Calculated properties

Compound, Symmetry, Theory, Result
Mg9GaSn2, "P4/mmm, no. 123", r2SCAN meta-GGA, average Bader volume of Mg 10.2 Å^3; average Bader volume of Ga 53.8 Å^3; average Bader volume of Sn 56.5 Å^3
C8H10O3, "P2_1, no. 4", r2SCAN+rVV10 shifted to the HSE06 gap, RI (long-wavelength limit) 1.77; ion-clamped dielectric constant 3.13; 589 nm refractive index 1.84; optical anisotropy Δn in the long-wavelength limit 0.524; double refraction for 589 nm light 0.651; photon energy hν at the 1 per micron onset of direct absorption 3.93 eV
Sr2CoHfO6, "Fm-3m, no. 225", HSE06 hybrid DFT, calculated band gap 2.33 eV
Nb6Pd5Au, "Immm, no. 71", r2SCAN meta-GGA, average Bader volume of Nb 14.5 Å^3; average Bader volume of Pd 17.7 Å^3; average Bader volume of Au 20.0 Å^3
La2Zr3Zn2, "R3m, no. 160", r2SCAN meta-GGA, shortest Zr–Zn distance 2.69 Å; nearest-neighbour spacing d(Zr–Zr) 2.97 Å; shortest La–Zn distance 3.07 Å
CoNiZn2, Cmmm, r2SCAN meta-GGA, net magnetic moment μ 0.30 μB/atom
Pd3Te4, "C2/m, no. 12", r2SCAN meta-GGA, average Bader volume of Pd 18.0 Å^3; average Bader volume of Te 27.8 Å^3
RbU3O9, "Cmmm, no. 65", r2SCAN+U, volume per atom 18.0 Å³/atom